{"compound": "MoAg", "space_group": "P4/nmm", "method": "AM05", "density of states N(E) averaged over approximately E_F ± 0.2 eV [states/eV per atom]": 0.769, "average Fermi velocity [10⁵ m/s]": 4.049}
{"compound": "trigonal TaWN", "space_group": "P3m1", "method": "vdW-DF-cx", "density of states N(E) averaged over approximately E_F ± 0.2 eV [states/eV per atom]": 0.582, "average Fermi velocity [10⁵ m/s]": 6.292}
{"compound": "tetragonal WTa₃", "space_group": "P4/mmm", "system": "in the unit cell of WMo₃", "method": "PBE", "density of states N(E) averaged over approximately E_F ± 0.2 eV [states/eV per atom]": 0.890, "average Fermi velocity [10⁵ m/s]": 6.586}
{"compound": "IrO2", "space_group": "P42/mnm", "system": "-1.2% biaxial strain in the (001) plane", "method": "PBEsol", "density of states N(E) averaged over approximately E_F ± 0.2 eV [states/eV per atom]": 0.461, "orientationally averaged unscreened plasma frequency [eV]": 4.009, "intraband plasma energy for polarisation parallel to the basal plane [eV]": 4.286, "Drude plasma energy ħω_p along the c axis [eV]": 3.388, "(ρλ)_avg over directions [10⁻¹⁶ Ω m²]": 11.73, "in-plane ρ_0 × λ (⊥ c) [10⁻¹⁶ Ω m²]": 10.68}
{"compound": "fluorite-type PtSn2", "space_group": "Fm-3m", "method": "PW91", "density of states N(E) averaged over approximately E_F ± 0.2 eV [states/eV per atom]": 0.366, "average Fermi velocity [10⁵ m/s]": 8.851}
{"compound": "tetragonal RuNiGe₂", "space_group": "P4/mmm", "method": "r²SCAN", "density of states N(E) averaged over approximately E_F ± 0.2 eV [states/eV per atom]": 0.464, "average Fermi velocity [10⁵ m/s]": 4.513}
{"compound": "TiMo", "space_group": "Pm-3m", "method": "PBEsol", "density of states N(E) averaged over approximately E_F ± 0.2 eV [states/eV per atom]": 1.676, "average Fermi velocity [10⁵ m/s]": 4.298, "orientationally averaged unscreened plasma frequency [eV]": 8.641, "(ρλ)_avg over directions [10⁻¹⁶ Ω m²]": 3.654}
{"compound": "hexagonal LaHg₂", "space_group": "P6/mmm", "method": "WC", "density of states N(E) averaged over approximately E_F ± 0.2 eV [states/eV per atom]": 0.690, "average Fermi velocity [10⁵ m/s]": 5.522}